{"compound": "CaTiO3/CaZrO3 superlattice (perovskite structure, (111) orientation)", "system": "2/2 superlattice, fully relaxed, space group Pc, pseudocubic axes with a ≤ b ≤ c", "method": "DFT (LDA)", "remark": "not checked against measurements", "mean polar displacement Δ_Ti along a [Å]": 0.020, "average polar displacement of Ti along b [Å]": 0.007, "average polar displacement of Ti along c [Å]": 0.007, "polarization estimated from nominal ionic charges [μC/cm²]": 0.6}
{"compound": "perovskite BaTiO3 with 1 Al_Ti and 1 Nb_Ti substitutions in 8 formula units", "system": "lowest-energy configuration found, zero stress, space group Cm, pseudocubic axes with a ≤ b ≤ c", "method": "DFT (LDA)", "remark": "not checked against measurements; includes local shifts around the defects", "mean polar displacement Δ_Ti along a [Å]": 0.064, "average polar displacement of Ti along b [Å]": 0.046, "average polar displacement of Ti along c [Å]": 0.046}
{"compound": "anatase-phase TiO2 in which 1 In and 1 V replace Ti atoms in a cell of 16 formula units", "system": "most stable configuration found, fully relaxed cell, P1 symmetry, ideal anatase axes with a ≤ b", "method": "DFT-PBEsol", "remark": "not checked against measurements; includes local shifts around the defects", "mean polar displacement Δ_Ti along a [Å]": 0.007, "average polar displacement of Ti along b [Å]": 0.006, "average polar displacement of Ti along c [Å]": 0.023}
{"compound": "anatase TiO2 supercell of 16 formula units with 1 Be and 2 Sb substituting for Ti", "system": "most stable configuration found, fully relaxed cell, P1 symmetry, ideal anatase axes with a ≤ b", "method": "DFT-PBEsol", "remark": "not checked against measurements; includes local shifts around the defects", "mean polar displacement Δ_Ti along a [Å]": 0.002, "average polar displacement of Ti along b [Å]": 0.015, "average polar displacement of Ti along c [Å]": 0.018}
{"compound": "8-formula-unit SrTiO3 perovskite supercell with 4 Ba substituted for Sr", "system": "one quasi-random cell, (110) film clamped to the lattice of SrRuO3, space group Cc, pseudocubic axes a ≤ b", "method": "DFT-PBEsol", "remark": "not checked against measurements; functionals give different space groups; for one orientation of the dopants; omits the quantum motion that keeps real SrTiO3 non-polar; includes local shifts around the defects", "mean polar displacement Δ_Ti along a [Å]": 0.085, "average polar displacement of Ti along b [Å]": 0.085, "average polar displacement of Ti along c [Å]": 0.008}
{"compound": "anatase TiO2 with 1 Al for Ti and 1 P for Ti in 16 formula units", "system": "lowest arrangement found, stress-free, space group P1, the ideal anatase cell's axes a ≤ b", "method": "r2SCAN+rVV10", "remark": "not checked against measurements; includes local shifts around the defects", "mean polar displacement Δ_Ti along a [Å]": 0.017, "average polar displacement of Ti along c [Å]": 0.009}
{"compound": "Sr-site co-doped Ruddlesden-Popper Sr5Ti4O13 (1 La + 1 Na per 2-formula-unit cell)", "system": "lowest-energy arrangement found, stress-free, space group C2, axes of the ideal Ruddlesden-Popper cell with a ≤ b", "method": "DFT (LDA)", "remark": "not checked against measurements; functionals disagree on whether it's polar; its symmetry isn't settled; includes local shifts around the defects", "mean polar displacement Δ_Ti along a [Å]": 0.000, "average polar displacement of Ti along b [Å]": 0.000, "average polar displacement of Ti along c [Å]": 0.046}
{"compound": "perovskite-phase BaTiO3 with La occupying 1 of the Ba sites and Sc occupying 1 of the Ti sites in 8 formula units", "system": "1 SQS cell, unstressed, sp. gr. R3m, a_pc ≤ b_pc ≤ c_pc", "method": "r2SCAN+rVV10", "remark": "not checked against measurements; includes local shifts around the defects", "mean polar displacement Δ_Ti along a [Å]": 0.094, "average polar displacement of Ti along b [Å]": 0.094, "average polar displacement of Ti along c [Å]": 0.094}
{"compound": "perovskite CaTiO3 with 1 La_Ca and 1 Li_Ca substitutions in 8 formula units", "system": "lowest-energy configuration found, zero stress, space group Pm, pseudocubic axes with a ≤ b ≤ c", "method": "DFT-PBEsol", "remark": "not checked against measurements; the perovskite cell's tilts and polarity may come from its cation order; includes local shifts around the defects", "mean polar displacement Δ_Ti along a [Å]": 0.000, "average polar displacement of Ti along b [Å]": 0.043, "average polar displacement of Ti along c [Å]": 0.104}
{"compound": "rutile TiO2 with 1 Ti replaced by In and 1 by Sb in a supercell of 16 formula units", "system": "lowest-energy configuration found, relaxed to zero stress, space group P1, parent rutile axes with a ≤ b", "method": "r2SCAN+rVV10", "remark": "not checked against measurements; the rutile cell can't hold a distortion that may lower it; functionals disagree on whether it's polar; undoped rutile TiO2 comes out much too soft; includes local shifts around the defects", "mean polar displacement Δ_Ti along a [Å]": 0.000, "average polar displacement of Ti along b [Å]": 0.035, "average polar displacement of Ti along c [Å]": 0.021}
{"compound": "Dy-doped anatase TiO2 with 1 Dy on the Ti sublattice and 1 H at interstitial sites per 16 f.u.", "system": "most stable configuration found, fully relaxed, Pm symmetry, ideal anatase axes, a ≤ b", "method": "r2SCAN+rVV10", "remark": "not checked against measurements; functionals disagree on whether it's polar; includes local shifts around the defects", "mean polar displacement Δ_Ti along a [Å]": 0.000, "average polar displacement of Ti along b [Å]": 0.006, "average polar displacement of Ti along c [Å]": 0.005, "polarization estimated from nominal ionic charges [μC/cm²]": 0.3}
{"compound": "BaTiO3/BaZrO3 superlattice (perovskite structure, (111) orientation)", "system": "2 and 2 cation planes in turn, stress-free, space group Cm, pseudocubic axes a ≤ b ≤ c", "method": "r2SCAN+rVV10", "remark": "not checked against measurements; functionals disagree on whether it's polar", "mean polar displacement Δ_Ti along a [Å]": 0.033, "average polar displacement of Ti along b [Å]": 0.033, "average polar displacement of Ti along c [Å]": 0.061}
{"compound": "CaTiO3/CaHfO3 superlattice (perovskite structure, (001) orientation)", "system": "repeat unit of 1 then 1 cation layers, unstressed, symmetry P21, pseudocubic cell with b ≥ a", "method": "r2SCAN+rVV10", "remark": "not checked against measurements", "mean polar displacement Δ_Ti along a [Å]": 0.086, "average polar displacement of Ti along b [Å]": 0.000, "average polar displacement of Ti along c [Å]": 0.000}
{"compound": "rutile TiO2 with 1 Zn for Ti and 1 interstitial Zn in 8 formula units", "system": "lowest arrangement found, stress-free, space group P1, the ideal rutile cell's axes a ≤ b", "method": "DFT-PBEsol", "remark": "not checked against measurements; functionals give different forms of the rutile cell; functionals disagree on whether it's polar; undoped rutile TiO2 comes out much too soft; includes local shifts around the defects", "mean polar displacement Δ_Ti along a [Å]": 0.059, "average polar displacement of Ti along b [Å]": 0.062, "average polar displacement of Ti along c [Å]": 0.017}